Formula & Symmetry & Theory & Density ρ [g/cc] & Decomposition energy ΔE$_{d}$ (compound minus competing phases) [meV atom⁻¹] & Cohesive energy (E$_{coh}$) [eV/atom] & Electronic density of states at the Fermi level N(E$_{F}$) [per eV per atom] \\
\hline
BaBi$_{2}$K$_{2}$ & R$\bar{3}$m & r2SCAN+rVV10 & 5.35 & 55 & 2.53 & 0.05 \\
MnPd$_{3}$ & P6$_{3}$/mmc & r2SCAN & 10.37 & 23 & 4.22 & 0.81 \\